Calculated properties

At the r2SCAN+rVV10 level, single-atom Pt on a suspended graphene monolayer with a 21.8° misorientation tilt grain boundary built from pentagons and heptagons (at the top of the penetration barrier) (remark: the spin state depends on the k-mesh) shows a local magnetic moment on the Pt atom from Hirshfeld partitioning of 0.25 μB and a total magnetic moment of 1.38 μB.